Calculated properties

Compound	Symmetry	System	Theory	Remark	Result
trigonal ZrTaCSn(101̄0) surface	P3̄m1	film thickness 11.4 Å	hybrid DFT (HSE06)	doubtful: it includes the strain energy of another functional's geometry	specific surface energy 2.52 J m-2
orthorhombic Fe₅Co₆Si(001) surface	Immm	film thickness 5.9 Å	DFT (r2SCAN)	-	E_vac − EF 4.96 eV
tetragonal Mo₄BSi(101) surface	P4/mcc	film thickness 5.5 Å	DFT (r2SCAN)	-	E_vac − EF 4.17 eV
tetragonal CaPt₂GeSi(100) surface	P4/nmm	film thickness 8.5 Å	vdW-DF3-opt2	-	E_vac − EF 4.40 eV
trigonal Au₂Ag₇	P3̄1m	-	hybrid DFT (HSE06)	-	volume per atom 17.6 Å³/atom
monoclinic In₃GaSe₄	Cm	ultrathin sheet, 1L	r²SCAN+D3(BJ)	-	⟨dNN⟩ 2.570 Å; height difference Δz between the highest and lowest atoms 5.316 Å; unit-cell parameter a 3.945 Å; b lattice parameter 6.848 Å
Ni₄ZnO₅	-	film, in (001) orientation,, roughly 7 Å in thickness, a {110} face of the cubic parent, outermost nickel substituted with iron	DFT-PBEsol	-	electronic density of states near the Fermi level (within about 0.2 eV) 0.507 states/eV per atom; spin polarization near the Fermi level -50.65 %; largest local magnetic moment (spin contribution) 3.368 μB
SrMoO4	P21/c	(001) surface, 10.5 Å film	DFT (r2SCAN)	-	ionisation energy 7.60 eV
orthorhombic InAl₃P₃As	Pmm2	Ge_{P} (site 3 of 3), 1 out of 12	hybrid DFT (HSE06)	doubtful: it includes the strain energy of another functional's geometry	energy of substitution 2.68 eV
monoclinic Rh₂P₂SeS	P2₁	-	hybrid DFT (HSE06)	-	computed energy gap 2.04 eV
trigonal Pt₂PdSn₆(101̄0) surface	P3̄m1	film thickness 11.8 Å	DFT-PBEsol	-	computed energy gap 0.00 eV
K2MnCl4Br2	I4/mmm	-	r²SCAN+rVV10	-	magnetization M 0.33 μB/atom